{"formula": "AlAu₆Ag₅", "sg": "Cmmm", "xc": "r2SCAN", "resistivity times mean free path along worst axis [×10⁻¹⁶ Ω m²]": 11.3}
{"formula": "CoCrSe3", "sg": "Cmc21", "xc": "r2SCAN", "states at the Fermi level per eV per atom of its element (Co 3d)": 0.64, "states at the Fermi level per eV per atom of its element (Cr 3d)": 0.24, "states at the Fermi level per eV per atom of its element (Se 4p)": 0.30}
{"formula": "Fe₂CuH₂As₂O₁₀", "sg": "P-1", "xc": "r2SCAN+U", "energy above hull [meV/atom]": 84, "density [g/cm³]": 4.30}
{"formula": "Al (aluminum)", "sg": "I4/mmm", "xc": "r2SCAN", "mean Bader charge (Al) [e]": 0.00}
{"formula": "LaCaB₅O₁₀", "sg": "P2₁/c", "xc": "r2SCAN", "mean Bader basin volume (Ca) [Å³]": 11.4, "mean Bader basin volume (La) [Å³]": 17.9, "mean Bader basin volume (B) [Å³]": 1.3, "mean Bader basin volume (O) [Å³]": 13.3}
{"formula": "K2BaSb2O7", "sg": "I4/mmm", "xc": "r2SCAN", "volume [Å³/atom]": 14.7}
{"formula": "Sn₄Cu₄La₃", "sg": "Immm", "xc": "r2SCAN", "formation energy [eV/atom]": -0.58}
{"formula": "PtRh₂Mg₃Y₂La", "sg": "Amm2", "xc": "r2SCAN", "electrons per atom (filled shells, Rh 4d)": 8.6, "band centre from the Fermi level (filled shells, Rh 4d) [eV]": -2.30, "electrons per atom (filled shells, Pt 5d)": 9.3, "band centre from the Fermi level (filled shells, Pt 5d) [eV]": -3.57}